Simulation summary

Tl2InWO3F3 (R3) by r²SCAN → onset of strong absorption (10 per μm) 3.102 eV, reflectance at 589 nm 15.43 %, refractive index at 589 nm 2.294, extinction coefficient at 589 nm 0.000, refractive index at 193 nm 2.221, extinction coefficient at 193 nm 1.288